LAK on r2SCAN geometries run on amorphous oxide of Ga and Zn in the atomic ratio 5:1, Ga atom (with a share of the trapped electrons; neighbours O at 1.84, 1.94 and 2.00 Å; nearest metal Ga at 2.46 Å; 1.52 Å from the defect) at an O vacancy (charge 0; the missing O was bonded to 3 Ga; nearest metals Ga at 1.5 Å, Ga at 1.6 Å, Ga at 2.1 Å, Ga at 3.6 Å and Ga at 3.7 Å) (remark: such values missed their lab check; a learned potential made the glass) finished: quadrupole coupling C_Q of ⁷¹Ga = -38.1 MHz, field-gradient asymmetry η = 0.48
LAK on r2SCAN geometries run on amorphous oxide of In and Ga in the atomic ratio 3:1, Ga atom (bonded to 4 O; 3.59 Å from the defect) at an O vacancy (charge 0; the missing O was bonded to 2 In and 1 Ga; nearest metals In at 1.9 Å, In at 2.1 Å, Ga at 2.1 Å, In at 3.4 Å and In at 3.5 Å) (remark: such values missed their lab check; a learned potential made the glass; it may ionize in a larger cell; the sign means little, as η is near 1) finished: quadrupole coupling C_Q of ⁷¹Ga = 16.7 MHz
HSE06 on r2SCAN geometries run on amorphous In-Ga-Zn-O (In:Ga:Zn = 1:4:1), Ga atom (bonded to 5 O; to 6 O without the defect; 3.65 Å from the defect) at an O vacancy holding one H (charge +1; as H on metal; the missing O was bonded to 1 In, 2 Ga and 1 Zn; nearest metals Ga at 1.8 Å, In at 2.3 Å, Ga at 2.8 Å, Zn at 2.9 Å and Zn at 3.2 Å) (remark: such values missed their lab check; a learned potential made the glass) finished: quadrupole coupling C_Q of ⁷¹Ga = 19.8 MHz
HSE06 on r2SCAN geometries run on amorphous oxide of In and Ga in the atomic ratio 1:2, Ga atom (bonded to 5 O; 2.57 Å from the defect) at interstitial H (charge -1; as a hydroxyl; nearest metals Ga at 2.5 Å, Ga at 2.6 Å, In at 2.8 Å, In at 3.0 Å and In at 3.1 Å) (remark: such values missed their lab check; a learned potential made the glass; metals trap two of the electrons, and in HSE06 such forms are almost never as stable as charge +1; includes a lasting rearrangement of the glass) finished: quadrupole coupling C_Q of ⁷¹Ga = 27.3 MHz
r2SCAN run on amorphous InGaZnO4, Ga atom (bonded to 4 O; 3.45 Å from the defect) at interstitial H (charge -1; as a hydroxyl; nearest metals Ga at 2.6 Å, Ga at 2.7 Å, In at 2.9 Å, Ga at 3.0 Å and Ga at 3.4 Å) (remark: such values missed their lab check; a learned potential made the glass; metals trap two of the electrons, and in HSE06 such forms are almost never as stable as charge +1; includes a lasting rearrangement of the glass) finished: quadrupole coupling C_Q of ⁷¹Ga = 29.4 MHz, field-gradient asymmetry η = 0.73
HSE06 on r2SCAN geometries run on amorphous oxide of In and Ga in the atomic ratio 1:5, Ga atom (bonded to 4 O at 1.82 to 1.91 Å), quenched, defect-free, sample ID 5 (remark: such values missed their lab check; a learned potential made the glass) finished: quadrupole coupling C_Q of ⁷¹Ga = 16.7 MHz
HSE06 on r2SCAN geometries run on amorphous In-Ga-Zn-O (In:Ga:Zn = 2:3:1), Ga atom (bonded to 5 O at 1.84 to 2.22 Å), quenched, defect-free, sample ID 7 (remark: such values missed their lab check; a learned potential made the glass) finished: quadrupole coupling C_Q of ⁷¹Ga = 30.0 MHz
LAK on r2SCAN geometries run on amorphous Ga-Zn oxide (Ga:Zn = 2:1), Ga atom (bonded to 4 O; 3.91 Å from the defect) at interstitial H (charge -1; as a hydroxyl; nearest metals Ga at 2.5 Å, Ga at 2.7 Å, Ga at 3.1 Å, Ga at 3.3 Å and Ga at 3.3 Å) (remark: such values missed their lab check; a learned potential made the glass; metals trap two of the electrons; includes a lasting rearrangement of the glass) finished: quadrupole coupling C_Q of ⁷¹Ga = -13.6 MHz
r2SCAN run on amorphous In-Ga-Zn-O (In:Ga:Zn = 1:2:1), Ga atom (bonded to 5 O at 1.86 to 2.08 Å), quenched, defect-free, sample ID 5 (remark: such values missed their lab check; a learned potential made the glass) finished: quadrupole coupling C_Q of ⁷¹Ga = -15.8 MHz, field-gradient asymmetry η = 0.69
r2SCAN run on amorphous Ga2O3, Ga atom (bonded to 5 O at 1.86 to 2.13 Å), defect-free, quenched sample 8 (remark: such values missed their lab check; a learned potential made the glass) finished: quadrupole coupling C_Q of ⁷¹Ga = -18.8 MHz, field-gradient asymmetry η = 0.55
LAK on r2SCAN geometries run on amorphous In-Ga-Zn-O (In:Ga:Zn = 2:1:2), Ga atom (bonded to 4 O; 3.44 Å from the defect) at an O vacancy holding one H (charge +1; as H on metal; the missing O was bonded to 2 In and 1 Zn; nearest metals In at 2.1 Å, Zn at 2.5 Å, Zn at 2.6 Å, In at 2.7 Å and Zn at 3.2 Å) (remark: such values missed their lab check; a learned potential made the glass) finished: quadrupole coupling C_Q of ⁷¹Ga = 14.5 MHz
LAK on r2SCAN geometries run on amorphous oxide of Ga and Zn in the atomic ratio 1:1, Ga atom (with a share of the trapped electrons; neighbours O at 1.87, 1.90 and 1.99 Å; nearest metal Ga at 2.46 Å; 4.18 Å from the defect) at interstitial H (charge -1; as a hydroxyl; nearest metals Zn at 2.4 Å, Zn at 2.5 Å, Ga at 2.6 Å, Ga at 2.8 Å and Zn at 3.0 Å) (remark: such values missed their lab check; a learned potential made the glass; metals trap two of the electrons; includes a lasting rearrangement of the glass) finished: quadrupole coupling C_Q of ⁷¹Ga = 21.8 MHz, field-gradient asymmetry η = 0.59